Simulation summary

compound	symmetry	case	functional	remark	result
wurtzite indium(III) arsenide	P63mc	O substitutional on As	DD-RSH-CAM	-	transition level above valence band (+1/0) 0.56 eV; transition level below conduction band (+1/0) 0.00 eV
silicon-I	-	substitutional Sn atom complexed with a substitutional Te atom	HSE06	-	transition level above valence band (+2/+1) 0.77 eV; transition level below conduction band (+2/+1) 0.37 eV; transition level above valence band (+1/0) 1.03 eV; transition level below conduction band (+1/0) 0.12 eV
alpha-Al2O3	R-3c	Ge on Al's site next to Si on Al's site	r2SCAN	-	transition level above valence band (+2/0) 4.31 eV; transition level above valence band (0/-2) 5.89 eV
Bi4AgF13	I-4	O substitutional on F, site 2c at 0 0.5 0.25	r2SCAN with HSE06 band edges	further charges may be stable	transition level above valence band (0/-1) 1.49 eV; transition level below conduction band (0/-1) 4.18 eV
RhLaAsN	P4/nmm	(100) surface, RhLaAsN-terminated, with RhLaAsN beneath	r2SCAN	-	tensile surface stress averaged over directions -0.1 N/m
Chevrel phase Mo6YbSe8	-	(10-11) surface, terminated by a half layer of Yb, with Se beneath	r2SCAN	-	outer atoms move out from slab middle (Yb) -1.76 Å
Na2Hf(OH)6	R-3	(01-12) surface, ending in H over O and Na, from the bulk band edges	r2SCAN+rVV10	-	ionization energy 5.62 eV
PtGdP	P-6m2	neutral P vacancy, P-rich	r2SCAN	-	unrelaxed formation energy 3.63 eV; change of net moment -0.3 μB
BaGe2F6	C2/c	(001) surface, ending in F over F and F, from the bulk band edges	HSE06	-	ionization energy 7.31 eV
Sr5Nb4O15	P-3c1	(0001) surface, ending in Sr over 3 O, from the bulk band edges	HSE06	-	ionization energy 6.37 eV
Ruddlesden-Popper rubidium tetrachlorocadmate	-	interstitial H atom, in the growth that favours it most	r2SCAN+rVV10 with HSE06 band edges	-	formation energy with Fermi level at valence band top (charge +1) -0.93 eV; formation energy with Fermi level at valence band top (charge -1) 5.47 eV
Mg	Im-3m	(211) surface, ending in half a plane of Mg over Mg	r2SCAN	-	outer atoms move out from slab middle (Mg) -0.06 Å